| Crystal | Space group | System | Method | Remark | Combined contribution of all silicon atoms to the net spin magnetisation [electrons] | Combined contribution of all zinc atoms to the net spin magnetisation [electrons] |
|---|---|---|---|---|---|---|
| diamond cubic Si | Fd-3m | Zn on Si's site next to Zn on Si's site, charge +1, spin 1/2, about C2h symmetry | DD-PBE0 on HSE06 geometries | probably depends on the cell's size; sensitive to the k-mesh | 0.90 | 0.10 |